DFT results

Task: estimate the DFT-r2SCAN result for the TiS/Si(111) interface.
Answer: interface energy 0.92 J m⁻²

Q: What does DFT-r2SCAN give for the YAs/GaN(0001) interface?
A: The interface energy is 1.53 J m⁻².